First-principles data

Compound, Case, Theory, Remark, "ΔG of reaction at 25 °C, 1 bar per gas [eV]", "ΔG of reaction at 400 °C, 1 bar per gas [eV]", "ΔG of reaction at 900 °C, 1 bar per gas [eV]"
vitreous Nb2O5, "reaction Nb-O + NH3 → Nb-NH2 + H-O of one molecule with one Nb-O bond, one site chosen for a low-lying TS, d(Nb–O) = 1.84 Å, ∠Nb–O–Nb = 132°, 5 O on the attacked Nb, 2 Nb on the leaving O", r2SCAN+rVV10, this method missed its lab check on reaction energies; a learned potential made the glass; other bonds change too; the search is unsure in glasses with a metal, -0.64, 0.03, 0.88